DFT results

Task: estimate the r2SCAN meta-GGA result for tetragonal MnBaAsF in #129.
Answer: G 32 GPa and Young's modulus 80 GPa

Task: estimate the r²SCAN+rVV10 result for monoclinic Cu2BaSiTe4 in #9.
Answer: ρ 5.61 g cm⁻³, ΔE vs. competing phases 31 meV per atom and atomization energy per atom 3.76 eV atom⁻¹

Task: estimate the r2SCAN meta-GGA result for trigonal Al2Os3Mn in #164.
Answer: cell volume per atom 13.3 Å³ per atom

Q: What does r²SCAN+rVV10 give for a (01-12)-oriented surface of rhombohedral sodium tin tribromide in #161 (another termination)?
A: The surface formation energy is 0.25 J m⁻².

Q: What does r²SCAN+U give for monoclinic aluminum orthovanadate in #13?
A: The ρ is 2.64 g cm⁻³.

Q: What does r2SCAN meta-GGA give for tetragonal ZnCd2Mg4Li14Si7Te28 in #82?
A: The formation enthalpy is -0.70 eV atom⁻¹.

Q: What does Boltzmann equation in PET-MAD, on a structure that the potential relaxed and DFT didn't give for InBr3 in P-3 (temperature: 300)?
A: The average lattice thermal conductivity at 300 K from the Boltzmann transport equation with a machine-learned potential is 0.66 W/m-K, the κL along the highest-κL direction (BTE, MLIP, 300 K) is 0.74 W/m-K, the min. principal κL (300 K, BTE, MLIP) is 0.62 W/m-K, the κL anisotropy (max/min) at 300 K from the phonon BTE with an ML potential is 1.20, the isotropic average of κl at 300 K in the absence of isotopic disorder (MLFF-based Boltzmann transport calculation) is 0.66 W/m-K and the mean frequency-normalised phonon linewidth at 300 K from MLIP-based Boltzmann transport is 4.95 %.

Q: What does r²SCAN's bands fitted to HSE06's (with spin-orbit coupling) give for orthorhombic WAuCuTe4 in #23 (temperature: 600, bands: hse06, doping: 19)?
A: The HSE06+SOC band gap of the bands used (negative for band overlap) is 0.94 eV.

Q: What does r²SCAN+U give for PbBiMnO4 in P21/c?
A: The G is 20 GPa and the Young's modulus is 53 GPa.

Task: estimate the r2SCAN meta-GGA result for GaAl2As3 in Imm2.
Answer: formation enthalpy -0.56 eV atom⁻¹

Task: estimate the DFT (PBEsol) result for Ca2TcC2 in Pnma.
Answer: formation enthalpy 0.02 eV atom⁻¹

Q: What does r²SCAN with the gap of HSE06, with independent particles give for rhombohedral SnTiBiTlO6 in #160?
A: The film extinction coefficient at 633 nm is 0.00 and the optical constant n of the film at a wavelength of 633 nm is 2.41.

Q: What does phonons alone in r²SCAN, at 300 K give for hexagonal Ti3YB8 in #191 (spin-orbit: if heavy)?
A: The intrinsic (phonon-limited) resistivity ρe-ph at T = 300 K (r²SCAN plus SOC correction, if any) is 8.95 μΩ cm and the electronic mean free path ℓ at T = 300 K from r²SCAN, with any spin–orbit coupling correction included is 22.2 nm.

Q: What does r2SCAN meta-GGA give for the (121) surface of In3Te2S in Imm2 (remark: perhaps lowered by a distortion)?
A: The surface formation energy is 0.19 J m⁻².

Q: What does DFT (PBEsol) give for orthorhombic Al2NiTb in #63?
A: The formation enthalpy is -0.64 eV atom⁻¹.

Task: estimate the HSE06+D3 result for orthorhombic Al2BeSiS6 in #36.
Answer: net spin moment 0.00 μB per atom